Formula; Symmetry; Functional; Remark; Cell length a [angstrom]; Mass density [g cm⁻³]; Mean nearest-neighbor separation [angstrom]; Shortest interatomic contact [angstrom]
Ti2Co6B; Fm-3m, No. 225; r²SCAN; doubtful; 7.291; 7.886; 2.058; 1.909